Simulation summary

γ-GaSe ((0001) biaxial strain, ε = +2.4%) was studied in r2SCAN+D3(BJ) (remark: doubtful), where its perpendicular strain ε_⊥ along the (0001) normal equals -1.762 %. Ru3Rh (P-6m2) ((0001) biaxial strain, ε = -0.5%) was studied in PBE, where its perpendicular strain ε_⊥ along the (0001) normal equals 0.309 %.